DFT results

Q: What does r2SCAN give for an O atom occupying a N lattice site next to an O atom occupying a N lattice site (O_N–O_N) in h-BN (at the measured lattice, charge -1, C1 symmetry)?
A: The ⟨d(O–B)⟩ (2 neighbors, defect O with the smaller minimum O–B distance) is 1.378 Å, the mean O–B distance over 2 neighbors of the defect O with the longer nearest-B distance is 1.409 Å and the net integrated spin magnetization is 1 Bohr magnetons.